Calculated properties

With HSE06, we obtain for beta-BaZrF6 a calculated smallest valence-to-conduction band separation at the same k-point of 8.87 eV, a crystal density of 4.69 g/cm^3 and a signed distance to the hull of all other phases (positive above) of -4 meV/atom.